Simulation summary

formula	space group	case	method	remark	result
L12 FeNi3	-	(110) facet	r²SCAN	-	surface energy per unit area 2.6 J/m2
AgGa3As2Se2	P-4m2	-	r2SCAN+rVV10	-	cell volume per atom 24 Å^3/atom
triclinic F7LiO5V4	#1	-	r2SCAN+U	-	E_form -2.8 eV atom⁻¹
rosiaite-type calcium metaantimonate	-	-	r²SCAN	-	K0 110 GPa
monoclinic Ba5O11Ru2	#15	-	r²SCAN	-	spin-spiral energy gain over the lowest collinear state 0.8 meV per magnetic atom; pitch length of the magnetic spiral 16 angstrom; canting angle from collinear alignment of the spin spiral's closest spins that rotate relative to each other 62 degrees; spin-spiral twist rate q 226 ° per nm
orthorhombic AlInS2Te	#36	-	HSE06+D3	-	theoretical smallest valence-to-conduction band separation at the same k-point 2.07 eV; ρ 4.57 g cm⁻³; E_compound − E_competing phases 117 meV/atom
Li2Cd3O4	R-3m	-	derived from DFT (r2SCAN)	-	r²SCAN bandgap before the G₀W₀ correction 1.11 eV
monoclinic AgF4Na2	#14	(010) facet	r²SCAN	-	surface energy per unit area 0.3 J/m2
Cd4ZnS5	R3m	(11-23) surface	r2SCAN+rVV10	may be polar	surface energy per unit area 0.7 J/m2
hexagonal Ir19P12Sc5	#189	-	r²SCAN	-	ρ 13.31 g cm⁻³; E_compound − E_competing phases 40 meV/atom; cohesive energy (E_coh) 6.27 eV atom⁻¹; electronic density of states at the Fermi level N(EF) 0.38 per eV per atom
orthorhombic calcium azide	#70	-	HSE06	-	theoretical band gap Eg 4.8 eV
rhombohedral Ru4SiV3	#166	(11-23) facet	r²SCAN	-	work function φ 4.2 eV